Crystal, Symmetry, Case, Theory, Result
Zr2Te, Cmcm, ε_biax = +1.5% in the (010) plane, r2SCAN+SOC, DOS within ~0.2 eV of EF 0.603 states/eV per atom
Ni3AgSn2Sb, Cm, ε_biax = +3% in the (100) plane, HISS, DOS within ~0.2 eV of EF 0.276 states/eV per atom; strain energy Es 15.60 meV per atom; ⟨σ∥⟩ (tension positive) 4.690 GPa
WAu5, P-62m, -, v2-sregTM, DOS within ~0.2 eV of EF 0.602 states/eV per atom
YB6, Pm-3m, +2% [111] uniaxial strain, HSE06 hybrid DFT, DOS within ~0.2 eV of EF 0.104 states/eV per atom